Computed values

At the r2SCAN+U+rVV10 level, TiOsO3 (R-3) shows an enthalpy of formation of -1.87 eV/atom.
According to r2SCAN+rVV10, Ba$_2$ThAs$_2$Se (P$\bar{3}$m1) has a V/N of 32.9 Å3/atom.
According to r2SCAN+rVV10, tin vanadium bromide (SnV$_2$Br$_6$) (C2/m) has a maximum on-site magnetic moment of 2.51 μ_B, a net magnetization of 0.00 T and a magnetic energy difference ΔE = E$_{other}$ − E$_{FM}$ (lowest-energy other order) of -105.2 meV per magnetic atom.
At the r2SCAN+D4 level, Au2TiTe6 (P-31m) shows an enthalpy of formation of -0.22 eV/atom.